Calculated properties

1. Cu interstitial near the amorphous HfO2/amorphous InGaZn4O7 interface, in a-InGaZn4O7, 1.7 Å from interface 2, nearest neighbours 4 O (q = +3) and 3 O + 2 Zn (q = +1): DFT (r2SCAN) (remark: one site in one model; includes a wider rearrangement of the stack; the defect moves or rebonds away from this site; its depth differs with its charge) effective correlation energy U for defect charge q = +2 1.25 eV
2. ditantalum nitride (space group P-31m), Cd substitutional on N (Cd_N), most favorable crystallographically distinct site, rich conditions limited only by the pure elements or spontaneous vacancies, no other intermetallics or compounds included: optB86b-vdW on r2SCAN geometries (remark: not checked against measurements) defect formation energy of dissolved Cd, Ta-rich chemical potentials, bulk Cd reference 7.19 eV, defect formation energy of dissolved Cd, N-rich chemical potentials, bulk Cd reference 10.28 eV
3. reaction Al(N(CH3)2)2(acac)* → Al(N(CH3)2)2* + acac* on Al/Cu-terminated θ-CuAl2(101), acac: acetylacetonate: harmonic transition-state theory on RPBE//rev-vdW-DF2 (remark: the surface itself rearranges) base-10 logarithm of the forward reaction rate constant in s⁻¹ at 200 °C 5.4, base-10 logarithm of the forward reaction rate constant in s⁻¹ at 300 °C 6.8, base-10 logarithm of the forward reaction rate constant in s⁻¹ at 400 °C 7.8, log10 of the reverse rate constant in s⁻¹ at 300 °C, per site at unit coverages 10.1, log10 of the reactive sticking probability at 300 °C -12.2
4. diffusion of the interstitial C in bulk IrAl: RPBE (remark: the same calculation in r2SCAN missed its lab check) diffusion barrier 0.15 eV
5. clean Al(111) + 10.9 H/nm², recoil ejection of AlH from the surface, AlH kicked as a whole normal to and out of the surface, 3 Al-Al and 3 Al-H bonds to the surface, Al lying 1.58 Å below the top atom, 0.83 nm² lateral cell, 0 K: r2SCAN molecular dynamics (remark: not checked against measurements; the fragment may still share charge with the slab where its flight was stopped) kinetic energy left in the outward centre-of-mass motion of AlH4 once free of the surface, estimated for a recoil of 4.123 eV 0.01 eV
6. monoclinic HfO2 (space group P21/c), Ta on Hf's site next to interstitial H, net spin 1 μB at charge +1 and 0 μB at charge 0, in a metastable form at charge +1: DD-r2SCAN (remark: one charge is never the lowest (negative U); a lower electronic state was found; such values missed their lab check) vertical photoionization energy for electron emission from charge state 0 5.45 eV
7. MoO2Cl2* → MoO2Cl* + Cl* on the Si-terminated tetragonal MoSi2(112) surface with 6.5 CH3/nm² preadsorbed, slab cell with a surface area of 1.24 nm²: harmonic transition-state theory on RPBE//rev-vdW-DF2 (remark: the layer has a lower arrangement that the search missed; the surface itself rearranges; the layer rearranges into a higher form than its reference, and a lower one may exist; may include a further rebuilding of the surface; may be too fast, as any rise to the separated fragments isn't counted) log₁₀ of the reaction probability per gas-surface collision at 300 °C, without blocking by the layer -8.0
8. amorphous In-Ga-Zn oxide (In:Ga:Zn = 2:1:2), O atom (bonded to 2 In, 1 Ga and 1 Zn at 1.86 to 2.20 Å), defect-free, quenched sample 5: r2SCAN with semicore states (remark: such values missed their lab check; a learned potential made the glass) ¹⁷O quadrupole coupling C_Q (eQV_zz/h) -1.59 MHz
9. ordinary bond between two Ge atoms close to where nitrided GeO2 meets the (001) face of germanium, at a depth of 1.1 Å in the Ge from interface 2: HISS (remark: one site in one model; one charge is only metastable; its rebonding leaves an atom further out short of a bond; the same calculation in HSE06 missed its lab check) thermodynamic transition level ε(+1/0) relative to the Ge valence band maximum -1.26 eV
10. Ca single atom on freestanding 1H-MoS2 (monolayer) with a 21.8° tilt grain boundary of 5-7 dislocation cores and Mo-Mo bonds: rev-vdW-DF2 on r2SCAN+rVV10 geometries (remark: the same calculation in r2SCAN+rVV10 missed its lab check; the saddle is unconfirmed) energy at the top of the pass-through barrier, relative to the atom far from the sheet 0.86 eV, E_TS for penetration vs. adatom on the pristine sheet 2.21 eV
11. fluorite calcium fluoride, complex of an O substitutional on F and a native F interstitial (O_F–F_i), global-minimum configuration found for each charge state: DD-r2SCAN (remark: the supercell may bias an open shell's anisotropy; not checked against measurements) strain derivative of the defect formation energy, dE_f/dε, for biaxial tension in the (001) plane, q = -1, E_F at the VBM -85 meV/%, minimum ∂E_form/∂ε over orientations, uniaxial tension along [110] with lateral relaxation, charge state -1, Fermi level at E_v -29 meV/%, max ∂E_form/∂ε for [110] uniaxial stress, tension positive, maximum taken over orientations, charge state q = -1, ε_F = VBM -18 meV/%
12. CH3CH2OH* → CH3CH2O* + H* on Ir(111) precovered with 2.9 PF3/nm², slab cell with a surface area of 1.03 nm²: optB88-vdW//rev-vdW-DF2 (remark: the same calculation in rev-vdW-DF2 missed its lab check on clean surfaces' barriers; any barrier to entering the layer is left out) E_a,app (from the gas-phase reactant) -0.20 eV
13. amorphous 3:1:1 indium-gallium-zinc oxide, O atom (neighbours In at 2.05 Å (which has 5 O), In at 2.06 Å (5 O), In at 2.28 Å (6 O)), melt-quench model no. 5, without defects, 1 eV smearing, energy calibration from the experimental ZnO peak position: LAK with a full core hole on r2SCAN geometries (remark: such values missed their lab check; a learned potential made the glass) O K-edge absorption onset at a cross section of 0.25 Mb 531.06 eV, center of gravity of the O K-edge absorption from 528 to 548 eV 538.41 eV, O K-edge NEXAFS peak position (1st of 3) 533.2 eV, O K-edge absorption peak energy (2nd of 3 peaks) 537.8 eV, O K-edge absorption peak energy (3rd of 3 peaks) 547.0 eV
14. a single Ru adatom on Co(0001) with a quarter monolayer of I: transition-state theory on RPBE (remark: not checked against measurements; the search for paths was incomplete; the added element's arrangement is assumed; the prefactor is assumed, and may be tenfold off) single-path hopping rate in the second most favorable direction at 25 °C 760000 s⁻¹, single-path hopping rate in the second most favorable direction at 100 °C 1.6e+07 s⁻¹, single-path hopping rate in the second most favorable direction at 250 °C 5.4e+08 s⁻¹, single-path hopping rate in the second most favorable direction at 400 °C 3.8e+09 s⁻¹
15. Pt2Al3 (space group P-3m1), free-standing 1.17 nm thick (10-10) film, 10 atomic layers, both faces Al-terminated, 300 K, current along [0001]: DFT (r2SCAN) (remark: not checked against measurements) width-normalized ballistic conductance 3.56 G₀/nm, ballistic conductance per unit cross-sectional area 0.236 ×10¹⁵ S/m², ballistic conductance per unit area normalised by its bulk value 0.738, conductivity ratio σ/σ_bulk assuming equal, constant relaxation times 0.565
16. wurtzite AlN (space group P63mc), Ag on Al's site, net spin 2 μB at charge 0 and 1 μB at charge -1: DFT (r2SCAN) (remark: this method missed its lab check) acceptor ionization energy (0/-1) 1.34 eV, charge-state transition level (0/-1) under the CBM 3.57 eV
17. beta-gallium oxide (space group C2/m), Mn substitutional on Ga (Mn_Ga), charge -1, spin 5/2, on the Ga site with 6 O at a mean 2.00 Å, about Cs symmetry, nucleus: Ga with 4 O at 1.84 Å, 3.49 Å from the atom with the most spin, mean of 2 alike: hybrid DFT (HSE06) (remark: the isotropic part lacks core polarization) isotropic hyperfine parameter a(⁶⁹Ga) 3.41 MHz, Ga-69 dipolar hyperfine constant A_dip (A∥ = A_iso + 2A_dip) 0.39 MHz
18. reaction SiH3N(CH3)2* → N(CH3)2* + SiH3* on Co/Si-terminated CoSi(100) precovered with 3.4 CO per nm², slab cell with a surface area of 1.17 nm²: RPBE//rev-vdW-DF2 (remark: only an estimate, as no saddle converged) E_a,app (from the gas-phase reactant) 0.30 eV
19. Pca2₁ HfO2 with La on 6.25% and Ta on 6.25% of the cation sites, (001) film biaxially strained by +2%, one Hf28La2Ta2O64 SQS, P reversal in 32 f.u., lowest path found, path unconstrained: DFT-PBEsol (remark: not checked against measurements; the path passes a structure below both polar states) polarization switching barrier 8.3 meV per formula unit
20. bare Si(001)-2×1, band of the symmetric Ge-Si stretch of SiH2 bonded to two Ge (one mode per cell) at the reacting site after the step SiH2(g) → SiH2* (at neighbouring atoms of two dimers in one row (bare Ge and bare Ge)), 2.4 nm² per periodic cell: r2SCAN+rVV10 (remark: not checked against measurements; the product may have lower forms; less sure, as it couples to atoms that were held) infrared intensity I_⊥ (per cell, field perpendicular to the surface plane) 0.4 km/mol
21. gaseous GaO2, name: gallium dioxide: G0W0@ωB97X-D3(BJ)//ωB97X-D3(BJ) (remark: not checked against measurements) ionisation energy of occupied level 13, counted from the highest, degenerate levels grouped 30.6 eV, ionisation energy of occupied level 14, counted from the highest, degenerate levels grouped 32.2 eV
22. hafnium nitride (space group Fm-3m), Cr interstitial migration: DFT (r2SCAN) Bader atomic charge of chromium in the transition-state configuration 0.56 e, m_Cr at the TS 1.62 μB, relaxation volume at the saddle point 18.8 Å³, minimum Cr-N distance at the transition state 1.91 Å, minimum Cr-Hf distance at the transition state 2.23 Å
23. ZrO2, tetragonal, S.G. P42/nmc, cation sites 3.12% Si and 3.12% Ti, zero stress, one Zr30SiTiO64 special quasirandom structure (SQS): DFT (LDA) (remark: the same calculation in r2SCAN+rVV10 missed its lab check; the polar phase is strongly distorted) energy relative to the polar orthorhombic Pca2_1 phase -30.5 meV per formula unit
24. originally bare (1-102) face of alpha-Al2O3 with 6.6 oxygen atoms removed per square nanometer and 2 Cl put in place of each, 1.22 nm² slab cell: r2SCAN+rVV10 (remark: a rebuilt layer, which a real surface needn't reach) mean q_Bader(Al) before modification, lifted surface Al bonded to 4 added Cl atoms 2.58 e, mean Bader charge on the modified surface, lifted Al bonded to 4 added Cl 2.50 e, mean intact Al–O back-bond length prior to modification for a raised surface Al atom that binds 4 added Cl 1.891 Å, avg. Al–O backbond length, post-modification (intact bonds only, raised surface Al with 4 added Cl attached) 1.930 Å
25. gallium nitride, Os substitutional on Ga (Os_Ga), charge +2, spin 1/2, about Cs symmetry, nucleus: Ga with 4 N at 1.91 to 2.05 Å, 3.21 Å from the atom with the most spin, mean of 2 alike: DD-PBE0 on HSE06 geometries (remark: the isotropic part lacks core polarization) isotropic hyperfine parameter a(⁶⁹Ga) 44.6 MHz, Ga-69 dipolar hyperfine constant A_dip (A∥ = A_iso + 2A_dip) 6.44 MHz
26. amorphous 1:1:2 indium-gallium-zinc oxide, Zn atom (bonded to 4 O; 3.04 Å from the defect) at interstitial H (charge -1; as a hydroxyl; nearest metals Zn at 2.5 Å, Zn at 2.6 Å, Ga at 2.7 Å, In at 2.9 Å and Zn at 3.0 Å): HSE06 on r2SCAN geometries (remark: such values missed their lab check; a learned potential made the glass; metals trap two of the electrons, and in HSE06 such forms are almost never as stable as charge +1; includes a lasting rearrangement of the glass) nuclear quadrupole coupling constant C_Q of ⁶⁷Zn -19.4 MHz
27. zinc selenide, Ti substitutional on Zn (Ti_Zn), global-minimum configuration found for each charge state: DFT (r2SCAN) (remark: not checked against measurements) triply degenerate eigenvalue of the elastic dipole tensor (q = 0, > 0 for dilatation of the crystal) 3.4 eV
28. a-GeSe2, reaction Ge-Se + HCl → Ge-Cl + H-Se of one molecule with one Ge-Se bond, scissile bond of 2.4 Å chosen to give a low-energy product, attacked Ge center 4-fold coordinated by Se, departing Se 2-fold by Ge with a bond angle of 79°: PBE0-D3(BJ) on r2SCAN+rVV10 geometries (remark: the same calculation in r2SCAN+rVV10 missed its lab check on reaction energies; a learned potential made the glass) Δ_rE relative to the infinitely separated molecule and glass, negative if exoergic -0.29 eV
29. Si0.5Ge0.5(100)-(2×1) with its dimer atoms each bearing one Cl, etch step H(g) → H (on the site's own Si), with the surface's Si-Ge parted (the first reaction of H• near the Si-Ge back bond of (*Ge)(*GeCl)(*Si)SiCl), 1.22 nm² slab cell: rev-vdW-DF2//r2SCAN+rVV10 (remark: r2SCAN+rVV10 missed its lab check on barriers; another bond may react more easily; one random arrangement of the alloy; semilocal DFT tends to lower or remove radicals' barriers; the saddle may be that of another motion) activation energy from the adsorbed state 0.00 eV, transition state energy with respect to the separated reactants -0.06 eV, energy barrier for the back reaction 1.40 eV, E_a,overall (largest rise from any state to a later one) 0.00 eV
30. carbon (space group Fd-3m), complex of Sn on a lattice site and a native C interstitial (Sn_C–C_i), charge +1, Cs symmetry, local vibrational mode: the 3rd highest of 4 found about its light atoms, mostly of atoms other than the defect's C: HSE06 at r2SCAN's lattice (remark: the defect has a further local mode, which wasn't calculated) wave number within the harmonic approximation 1429 1/cm
31. CoCl2(10-14) with one added CoCl2 unit, reaction Co* + 2 Cl* + 2 CH3OH(g) → Co(OCH3)2(g) + 2 HCl(g) at the added Co atom (originally bonded to 4 Cl), 1.49 nm² slab cell: RPBE//r2SCAN+rVV10 (remark: r2SCAN+rVV10 missed its lab check on which materials etch; its electronic state is in doubt) overall reaction energy per atom removed 1.73 eV
32. Ta adatom on Rh(111): DFT-PBEsol shortest distance to an Rh atom at the transition state of the lowest-barrier hop 2.26 Å, adatom z coordinate at the saddle point of the easiest hop, with the clean surface's topmost atom at z = 0 1.71 Å, Bader charge at the saddle point of the lowest-barrier hop 1.03 e, unsigned Hirshfeld spin moment of the adatom in the transition state for the easiest hop 0.00 μB